DFT results

1. BaMgBiF [P4/nmm]: r2SCAN+rVV10 E_form -2.12 eV per atom
2. HfPd₂Te₃ [No. 11]: r2SCAN+rVV10 E_form -0.62 eV per atom
3. In₃MoNi₁₂ [No. 123]: r²SCAN E_form -0.05 eV per atom
4. CoHfInRh [No. 216]: r²SCAN E_form -0.59 eV per atom